Computed values

- (0001)-oriented Ni4Al3Si surface in P-3m1: the study of adsorption in BEEF-vdW (on RPBE's structures) spread of the adsorption energy of OH over BEEF-vdW's ensemble 0.23 eV, spread of the adsorption energy of Cl over BEEF-vdW's ensemble 0.18 eV, spread of the adsorption energy of Cl less that of OH over BEEF-vdW's ensemble 0.07 eV